* HfZr$_{3}$NbS$_{10}$ (space group P3m1), Sb-for-S substitution (site 7 of 10), 1 of 30 replaced: r2SCAN+D3(BJ) near-Fermi-level density of states (DOS, window half-width ≈ 0.4 eV) 0.246 states/eV per atom
* Ga$_{2}$V$_{2}$O$_{7}$(110) slab (space group C2/m), d$_{slab}$ = 4.9 Å: HSE06 hybrid DFT (remark: doubtful: the cells may be in different spin or electronic states, so their differences needn't come from the stated change) electron affinity χ 4.08 eV
* RuO$_{2}$ (space group Pa$\bar{3}$): optPBE-vdW near-Fermi-level density of states (DOS, window half-width ≈ 0.4 eV) 0.592 states/eV per atom
* t-LaVO$_{4}$, Se-for-vanadium substitution, 1 of 8 replaced: DFT (PBEsol) substitution energy 7.93 eV
* Mg$_{2}$Sc$_{3}$Pd$_{3}$ (space group P6$_{3}$/mcm): SCAN+rVV10 near-Fermi-level density of states (DOS, window half-width ≈ 0.4 eV) 0.719 states/eV per atom
* TaMoN (space group P4/nmm), Sn-for-Ta substitution, 1 of 8 replaced: optB88-vdW (remark: doubtful: it includes the strain energy of another functional's geometry) substitution energy 4.53 eV
* LuAlSi (space group Cmcm), neutral Al vacancy, 36-atom cell, from the pure elements: r2SCAN meta-GGA ΔE$_{f}$ 1.69 eV
* Co$_{3}$Sn$_{2}$ (space group R$\bar{3}$m), neutral missing Sn atom (6-fold site), 30-atom cell, Co-rich growth conditions: r2SCAN meta-GGA ΔE$_{f}$ 1.89 eV
* AuCu5Sn5Bi (space group P1), neutral Cu vacancy (site 3 of 5), 24-atom cell, from the pure elements: MACE-MPA-0 (machine-learned potential) ΔE$_{f}$ 0.25 eV
* YAgAl4Ge2 (space group R-3m), (11-20) surface, 10.5 Å film: DFT (PBEsol) surface energy γ 1.09 J/m²
* FrLuS$_{2}$, thin (11$\bar{2}$0)-oriented layer, roughly 8 angstroms thick, using the ordered phase's crystallographic axes, outermost francium atoms replaced by cesium: HSE06 hybrid DFT ionization potential 4.79 eV
* TiWAl$_{6}$ (space group C2/m), neutral Ti-on-Al antisite (next to 8 Al, 1 Ti and 3 W), 24-atom supercell: DFT (PBEsol) near-Fermi-level density of states (DOS, window half-width ≈ 0.4 eV) 0.432 states/eV per atom